Computed values

Task: estimate the DFT-r2SCAN result for an O vacancy with added N near the interface of amorphous HfO2 on amorphous InGa3Zn2O8 (0.1 Å into the amorphous HfO2 from interface 2) (remark: one site in one model; a metastable level in HSE06; the glass itself may hold the carrier; the defect moves or rebonds away from this site; includes a wider rearrangement of the stack; the same calculation in HSE06 missed its lab check).
Answer: thermodynamic transition level ε(+3/+2) relative to the valence band maximum of amorphous InGa$_{3}$Zn$_{2}$O$_{8}$ 1.14 eV